Simulation summary

With DFT (PBEsol), we obtain for half-Heusler ZrCoBi (under uniaxial strain of -1.5% in the [001] direction, other dimensions fixed) a mean distance to the closest neighbouring atom of 2.645 Å, a minimum first-shell distance around Co of 2.645 Å and a first-shell Co bond distance (max.) of 2.645 Å.
With DFT (PBEsol), we obtain for rhombohedral ordered In0.4Al0.6N in R-3m (in the In2Sc3N5 lattice) a mean distance to the closest neighbouring atom of 2.247 Å and an average Al-site bond length (6 nearest neighbors) of 2.210 Å.
Calculations on orthorhombic IrPdSi2 in Pmm2 (in the IrNiSi2 lattice) with DFT (PBEsol) yield a mean distance to the closest neighbouring atom of 2.382 Å and an average Pd-site bond length (12 nearest neighbors) of 2.644 Å.
With DFT (PBE), we obtain for tetragonal WNiCuAl in P4mm (in the TiNiCuAl lattice) a mean distance to the closest neighbouring atom of 2.546 Å and an average W-site bond length (14 nearest neighbors) of 2.819 Å.
Calculations on cubic IrCoAgAl in F-43m (in the IrCoNiAl lattice) with DFT (PBE) yield a mean distance to the closest neighbouring atom of 2.534 Å and an average Ag-site bond length (8 nearest neighbors) of 2.534 Å.
Calculations on rhombohedral PbSnSTe in R3m ((0001) biaxial strain, ε∥ = -1.5%, ε⊥ = 0) with DFT (PBEsol) yield a mean distance to the closest neighbouring atom of 2.945 Å, a minimum first-shell distance around Sn of 2.867 Å and a first-shell Sn bond distance (max.) of 3.094 Å.
With DFT (PBEsol), we obtain for monoclinic ordered MgGa0.5Al1.5O4 in Cm (under uniaxial strain of +1.5% in the [010] direction, other dimensions fixed) a mean distance to the closest neighbouring atom of 1.912 Å, a minimum first-shell distance around Al of 1.770 Å and a first-shell Al bond distance (max.) of 2.047 Å.
Calculations on cubic Li3Ag in Fm-3m ((001) biaxial strain, ε∥ = +2.4%, ε⊥ = 0) with DFT (PBEsol) yield a mean distance to the closest neighbouring atom of 2.802 Å, a minimum first-shell distance around Ag of 2.802 Å and a first-shell Ag bond distance (max.) of 2.802 Å.
With DFT (PBEsol), we obtain for hexagonal Ti2GaB in P63/mmc (in the Ti2GaC lattice) a mean distance to the closest neighbouring atom of 2.290 Å and an average B-site bond length (6 nearest neighbors) of 2.138 Å.
Calculations on a sheet of BN (both in-plane lattice constants changed by +0.75%) with DFT (PBEsol) yield a mean distance to the closest neighbouring atom of 1.457 Å, a thickness between the outermost atoms of 0.000 Å, a minimum first-shell distance around B of 1.457 Å and a first-shell B bond distance (max.) of 1.457 Å.
Calculations on tetragonal Mg6N2PSb in P4/mmm (under uniaxial strain of -3.6% in the [110] direction, other dimensions fixed) with DFT (PBEsol) yield a mean distance to the closest neighbouring atom of 2.251 Å, a minimum first-shell distance around Sb of 2.894 Å and a first-shell Sb bond distance (max.) of 3.045 Å.
Calculations on rhombohedral ordered Ge0.125Si0.875C in R3m (under uniaxial strain of -3% in the [0001] direction, other dimensions fixed) with DFT (PBE) yield a mean distance to the closest neighbouring atom of 1.865 Å, a minimum first-shell distance around Ge of 1.920 Å and a first-shell Ge bond distance (max.) of 1.958 Å.
With DFT (PBEsol), we obtain for LaGa2 in P6/mmm (on the lattice of LaCu2) a mean distance to the closest neighbouring atom of 2.680 Å and an average Ga-site bond length (3 nearest neighbors) of 2.471 Å.
Calculations on orthorhombic MgSeO4 in Cmcm (in the MgSO4 lattice) with DFT (PBEsol) yield a mean distance to the closest neighbouring atom of 1.706 Å and an average Se-site bond length (4 nearest neighbors) of 1.650 Å.
Calculations on tetragonal Ba3La2Bi3 in P-4m2 (in the Ba3Ca2Bi3 lattice) with DFT (PBE) yield a mean distance to the closest neighbouring atom of 3.545 Å and an average La-site bond length (first coordination sphere) of 3.495 Å.
With DFT (LDA), we obtain for a sheet of ordered Sb2Se1.5Te1.25S0.25 (both in-plane lattice constants changed by +3%) a mean distance to the closest neighbouring atom of 2.726 Å, a thickness between the outermost atoms of 10.84 Å, a minimum first-shell distance around Te of 2.820 Å and a first-shell Te bond distance (max.) of 3.370 Å.
With DFT (PBEsol), we obtain for tetragonal TiNbO4 in I-4m2 ([100], [001] shear strain component = +2.25%) a mean distance to the closest neighbouring atom of 1.980 Å, a minimum first-shell distance around Ti of 1.973 Å and a first-shell Ti bond distance (max.) of 2.009 Å.
Calculations on orthorhombic Ba2ScBiO6 in Pmm2 (in the Ba2ScTaO6 lattice) with DFT (PBE) yield a mean distance to the closest neighbouring atom of 2.216 Å and an average Bi-site bond length (6 nearest neighbors) of 2.068 Å.
Calculations on orthorhombic ordered In0.5Ga0.25Al0.25Sb in Fmm2 ((001) biaxial strain, ε∥ = +1.5%, ε⊥ = 0) with DFT (PBE) yield a mean distance to the closest neighbouring atom of 2.767 Å, a minimum first-shell distance around Al of 2.728 Å and a first-shell Al bond distance (max.) of 2.751 Å.
Calculations on hexagonal Ni3N in P6322 ((0001) biaxial strain, ε∥ = +2%, ε⊥ = 0) with DFT (PBE) yield a mean distance to the closest neighbouring atom of 1.899 Å, a minimum first-shell distance around N of 1.899 Å and a first-shell N bond distance (max.) of 1.899 Å.
Calculations on rhombohedral GaBAs2 in R3m (in the GaBP2 lattice) with DFT (PBE) yield a mean distance to the closest neighbouring atom of 2.103 Å and an average As-site bond length (first coordination sphere) of 2.143 Å.
Calculations on monoclinic Zr2Pd5Zn5 in Cm ((001) biaxial strain, ε∥ = +1.6%, ε⊥ = 0) with DFT (PBE) yield a mean distance to the closest neighbouring atom of 2.635 Å, a minimum first-shell distance around Pd of 2.493 Å and a first-shell Pd bond distance (max.) of 3.228 Å.
Calculations on monoclinic ordered Sc0.8In0.2N in C2/m (under uniaxial strain of +1.6% in the [001] direction, other dimensions fixed) with DFT (PBEsol) yield a mean distance to the closest neighbouring atom of 2.223 Å, a minimum first-shell distance around In of 2.326 Å and a first-shell In bond distance (max.) of 2.328 Å.
Calculations on monoclinic Pt3NiSi4 in Pm ((001) biaxial strain, ε∥ = +2%, ε⊥ = 0) with DFT (PBEsol) yield a mean distance to the closest neighbouring atom of 2.390 Å, a minimum first-shell distance around Ni of 2.363 Å and a first-shell Ni bond distance (max.) of 2.866 Å.